Q: What does transition-state theory on HSE06-D3(BJ)//r2SCAN+rVV10 give for the reaction O-H* + CoCp2 → O-Co(C5H5)* + CpH (CoCp2 = bis(cyclopentadienyl)cobalt) at a full inhibitor layer of acetic acid (bound by AcOH + OH* → C2H3O2* + H2O; 0.7 per nm²) on methylated a-SiO2 representing SiOCH, with surface densities of 2.8 nm⁻² for Si-CH3 and 1.4 nm⁻² for OH (1.45 nm² cell, gas at 10 Pa) (remark: not checked against measurements; from a constrained structure, not a true saddle; its electronic state is in doubt; one patch of a glass that a learned potential made; the slab may have a lower form; the true top may be higher; with estimated vibrations)?
A: The log10 of the net turnover frequency in s⁻¹ at 150 °C, neglecting competing reactions is -12.6, the log10 of the net turnover frequency in s⁻¹ at 250 °C, neglecting competing reactions is -10.2 and the log10 of the net turnover frequency in s⁻¹ at 350 °C, neglecting competing reactions is -8.6.

Task: estimate the rev-vdW-DF2 result for BCl on B-precovered Mo(110) (23.2 B/nm²) (1.12 nm² cell).
Answer: shortest bond between an B atom of the adsorbate and an B atom of the surface 1.90 angstrom, nearest surface Mo distance from adsorbate B 2.74 angstrom and adsorbate B–Cl bond length 1.80 angstrom

Task: estimate the CCSD(T)//ωB97X-D3(BJ) result for the reaction Zr(NH2)4(g) → Zr(NH2)3(g) + NH2(g) (remark: not checked against measurements).
Answer: ΔE_diss(0 K) 4.25 eV

Q: What does r2SCAN give for Mo_Ir in a-Ir45Ta55 (mean over sites) (remark: not checked against measurements; a learned potential made the glass; some hops end in hardly any well; only 2 sites gave a value; sites were chosen for an easy hop of the host's atom)?
A: The migration barrier into a neighboring Ir vacancy is 0.71 eV.

Q: What does ωB97M-V/SMD//B3LYP-D4 give for the third transition state in the aqueous cleavage of the Ge-Ge bond of Ge(OGeH3)3-GeH3 (a cluster model of germanium under its native oxide) by OH⁻ (3 further explicit waters, etchant at 1 mol/L, associative path; at this point: H transfer)?
A: The IAO net charge q(Ge) of the central atom is 1.69 e and the IAO charge on the leaving Ge is -0.09 e.

Q: What does r2SCAN give for amorphous indium zinc oxide (In:Zn = 2:1 in atomic ratio) with interstitial hydrogen (remark: a learned potential made the glass; not checked against measurements)?
A: The inter-site standard deviation of the lowest single-step proton migration barrier between O atoms, charge +1 is 0.29 eV.

Q: What does rev-vdW-DF2//r2SCAN+rVV10 give for the reaction Hf(OtBu)4 → Hf(OtBu)3* + OtBu* (Hf(OtBu)4 = tetrakis(tert-butoxo)hafnium) at a full inhibitor layer of ethanol (bound by EtOH → C2H5O* + ½ H2; 6.7 per nm²), less one molecule per cell, on bare W(110) (1.48 nm² cell) (remark: not checked against measurements; a product has no bond to the surface, and might desorb; includes a rearrangement of the surface; the inhibitors move aside, over an unknown barrier; the reference layer relaxed to a lower form)?
A: The energy of the adsorbed products relative to the separated reactants is 0.99 eV.

Task: estimate the r2SCAN+rVV10 result for Cu adatom on freestanding h-BN monolayer with a B vacancy, biaxially stretched by 2% (remark: this method missed its lab check).
Answer: depth of the deepest binding site below the free-atom energy (positive if bound) 6.67 eV, energy at the penetration transition state, referenced to the free atom -6.01 eV, formation energy at the most stable site, referenced to bulk Cu -2.53 eV, formation energy of the pass-through transition state, referenced to bulk Cu -1.88 eV, most favourable site energy, adatom on the perfect sheet taken as zero -6.05 eV and transition-state energy for passing through the sheet, relative to an adatom on the pristine sheet -5.39 eV

Q: What does transition-state theory on rev-vdW-DF2 on r2SCAN+rVV10 geometries give for one H2 molecule in 7 at.% F-doped silica glass (SiOF) modeled as Si36F8O68 (remark: not checked against measurements; the glass is a bond-switching model; uncertain by an order of magnitude or more; a real film may be far more permeable)?
A: The decadic logarithm of the gas permeability coefficient in mol/(m s Pa), low-concentration limit, 25 °C, median of 5 model cells is -17.7, the decadic logarithm of the gas permeability coefficient in mol/(m s Pa), low-concentration limit, 200 °C, median of 5 model cells is -15.8, the decadic logarithm of the gas permeability coefficient in mol/(m s Pa), low-concentration limit, 400 °C, median of 5 model cells is -14.8 and the decadic logarithm of the gas permeability coefficient in mol/(m s Pa), low-concentration limit, 900 °C, median of 5 model cells is -13.7.

Task: estimate the r2SCAN result for a free-standing 0.66 nm thick (100) film of CoSi (space group P213) (12 atomic layers, both faces Co/Si-terminated and cut 0.87 Å above the next Co/Si layer, with 5.2 O atoms/nm² adsorbed in an ordered layer on the top face) (remark: this method missed its lab check on elements' work functions; magnetic here, unlike the bulk, perhaps spuriously).
Answer: average work function of the top and bottom surfaces 4.90 eV

Task: estimate the rev-vdW-DF2//r2SCAN+rVV10 result for the reaction Mo(C6H6)2 → Mo(C6H6)* + C6H6 at a full inhibitor layer of bis(dimethylamino)dimethylsilane (bound by SiMe2(NMe2)2 + H* → SiC4H12N* + C2H7N; 1.8 per nm²) on amorphous Al2O3 surface bearing 7.2 OH groups per nm² (1.11 nm² cell) (remark: not checked against measurements; from a constrained structure, not a true saddle; one patch of a glass that a learned potential made; the slab has a lower form).
Answer: activation barrier relative to the adsorbed state 1.72 eV

Q: What does r2SCAN give for an In atom (bonded to 4 O and 1 H; to 6 O without the defect; 2.00 Å from the defect) at an O vacancy holding one H (charge -1; as H on metal; the missing O was bonded to 4 In; nearest metals In at 1.7 Å, In at 2.2 Å, In at 2.3 Å, In at 2.6 Å and In at 3.7 Å) in amorphous In-Ga-Zn-O (In:Ga:Zn = 5:1:6) (remark: such values missed their lab check, which had only other elements; a learned potential made the glass; it may ionize in a larger cell; metals trap two of the electrons, and in HSE06 such forms are almost never as stable as charge +1)?
A: The C_Q(¹¹⁵In) is -287 MHz and the quadrupole asymmetry parameter η is 0.75.